Calculated properties

Within LAK with a full core hole on r²SCAN geometries, the mean spectrum of 8 random O atoms in amorphous InGaZnO4 (cooled at 3 K/ps) (defect-free, quenched sample 3, 1 eV broadening, energy scale calibrated to ZnO's measured peak) (remark: not checked against measurements; a learned potential made the glass) is found to have a peak photoabsorption cross section in the single-peaked O K-edge spectrum of 0.99 Mb.
O_i defect in an MIM stack, Ru(0001)/a-HfO2/Ru(0001) (interface #1, 2.2 Å from the electrode's outermost atomic layer, 10.5×10¹³/cm²) was studied in DFT (r2SCAN) (remark: one site in one model), where its defect-to-electrode electron transfer (Bader charge analysis) equals -0.93, its d_min of the O atom (bond to Hf) equals 2.04 Å and its Bader effective charge of the O atom (negative = electrons gained) equals -1.30 e.